- AgWZr2 (space group P4/mmm, #123): MACE-MPA-0 (machine-learned potential) E_f -0.01 eV atom⁻¹
- Fe5Co6Ga (space group Immm): PBEsol E_f -0.09 eV atom⁻¹
- Ag5Ge (space group R32): WC (remark: doubtful: it includes the strain energy of another functional's geometry) E_f 0.04 eV atom⁻¹
- ZrWS2Se2 (space group P3m1, #156): LAK (remark: doubtful: it includes the strain energy of another functional's geometry) E_f -0.96 eV atom⁻¹